crystal; symmetry; case; theory; calculated direct band gap [eV]
Al2B3N4As; Imm2; in the Al2B3N4P lattice; optB88-vdW; 0.521
ScInN2; R-3m; +2.4% equibiaxial strain in (0001); PBEsol; 2.131
Sr2AuBiO6; C2/m; -; r²SCAN+D3(BJ)-ATM; 1.933
Al2SeS; Cm; -; r²SCAN0; 4.058